Computed values

Calculations on CaGa4O7 [C2/c, monoclinic] with r²SCANh (remark: without LO-TO splitting) yield a highest-frequency Γ mode without LO–TO splitting of 820 cm^-1.

With r²SCAN+U, we obtain for Mn2TiO6 [P4_2/mnm, tetragonal] (remark: without LO-TO splitting) a highest-frequency Γ mode without LO–TO splitting of 800 cm^-1.